Task: estimate the HSEsol result for tetragonal NiRuSc$_{2}$ (P4/mmm, No. 123).
Answer: calculated electronic band gap 0.00 eV